Q: What does a learned potential, on a structure that it relaxed and DFT didn't give for ordered Sr0.5Ca0.5MnO3 [P2_1/m, no. 11] (partner: Pt(111))?
A: The adhesion work with the platinum (111) surface predicted by a machine-learned interatomic potential on its own optimized geometry, without DFT optimization is 1.50 J/m², the wetting ratio with Pt(111) from a machine-learned potential (structure relaxed with that potential, not with DFT) is 0.34 and the interfacial energy γ_int against Pt(111) computed and optimized with a machine learning interatomic potential without DFT optimization is 1.94 J/m².